Simulation summary

hexagonal AgAuAl₂O₄ (P-6m2, No. 187), neutral missing gold atom, 32-atom cell
functional: DFT-r2SCAN
average outward breathing displacement of the defect's nearest neighbours: 0.014 Å
max. displacement of host atoms: 0.067 Å

trigonal B₄P₃As (P3m1, No. 156), (11-20) face, 8.1 Å film
functional: DFT-r2SCAN
surface formation energy: 1.6 J/m2